Computed values

With rVV10, we obtain for LiBO2 [C2/c] (remark: without LO-TO splitting) a highest optical phonon frequency at Γ of 1212 cm-1.